First-principles data

Within LDA, Zn₅S₂Se₂Te in I4̄m2 is found to have a mean electron effective mass of 0.11 m_e.

LiNaO in P4/nmm (biaxially strained by -2.4% in the (001) plane, cell otherwise fixed) was studied in PBEsol (remark: without LO-TO splitting), where its highest zone-center phonon frequency equals 616 cm-1.